Computed values

- ordered GaSe0.5S0.5 in P63mc, hexagonal, ε_biax = +0.75% in the (0001) plane: revPBE+D3 volume 23.8 Å3/atom
- ordered CuInS1.5Se0.5 in C2, monoclinic, +1% uniaxial deformation along [010], cell otherwise fixed: PBEsol (remark: without LO-TO splitting) highest optical phonon frequency at Γ 306 cm-1
- In5AlP6 in Cm, -3% uniaxial strain along [001]: PBE+D3 theoretical smallest direct gap 0.912 eV
- SrPbRu2O6 in Pmma, Pmma order with 67% unlike pairs: PBE N(E) within ~0.4 eV of EF 0.511 states/eV per atom, spin polarization P close to the Fermi level -32.23 %, frequency of the highest optical mode at Γ in the computed cell 592.3 cm-1, largest on-site spin moment 1.035 Bohr magnetons, E − E(Imm2 ordering) 2.227 meV per atom
- ordered Sr0.5Ca0.5HfO3 in I-42m, tetragonal, (001) in-plane biaxial strain of -3.6%, no out-of-plane cell relaxation: PBEsol theoretical band gap 4.16 eV
- ScAsO4 in I-4: PBEsol Hill shear modulus 7.71 GPa, aggregate Young's modulus Y (VRH) 18.48 GPa, stiffness matrix element C11 26.97 GPa, stiffness matrix element C12 -6.11 GPa, stiffness matrix element C13 6.69 GPa
- Sn2SSe3 in P3m1, -0.75% biaxial strain in the (0001) plane: PBE+D3(BJ) strain energy 1.131 meV per atom, half-trace of the in-plane stress tensor (compression negative) -0.954 GPa
- Be2Si in Fm-3m, +0.5% biaxial strain in the (001) plane: SevenNet-l3i5 (machine-learned potential) strain energy 0.108 meV per atom, half-trace of the in-plane stress tensor (compression negative) 0.289 GPa